Calculated properties

Calculations on BeSnPAs (space group Cc, no. 9) with SCAN (remark: doubtful: it includes the strain energy of another functional's geometry) yield a ΔHf of -0.25 eV/atom.
Calculations on YHfPt6 (space group P4/mmm, no. 123) with HSE06 yield a ΔHf of -1.23 eV/atom.
With PET-MAD-S 1.6 (machine-learned potential), we obtain for MgZrCd (space group P4/nmm, no. 129) (remark: doubtful: it relaxed to a cell whose proportions differ from the given one's by over 8%) a ΔHf of -0.11 eV/atom.
Calculations on ZrPtAl (space group P-62m, no. 189) with PBEsol yield a ΔHf of -1.06 eV/atom.